Calculated properties

| crystal | functional | remark | ΔE_rxn (species adsorbed separately) [eV] |
|---|---|---|---|
| surface reaction Mo(NH)I2(ads) → Mo(NH)I(ads) + I(ads) on the Mo/N-terminated (001) plane of β-Mo2N | optB88-vdW//rev-vdW-DF2 | this method puts whole depositions too far uphill; the program warned about an electronic state | -0.47 |
| the reaction cyclo[C(CH)CHCHCHCH]* → cyclo[C(C)CHCHCHCH]* + H* on Rh(211) | r²SCAN+rVV10//rev-vdW-DF2 | not checked against measurements; the slab's lower magnetic state isn't used | -0.46 |